Simulation summary

We ran rev-vdW-DF2 on PFO on Ru(0001) and found that its shortest O–Ru bond length between adsorbate and surface is 2.14 Å, its shortest P–Ru bond length between adsorbate and surface is 2.30 Å, its internal O-P bond length of the adsorbate is 1.56 Å and its internal P-F bond length of the adsorbate is 1.59 Å.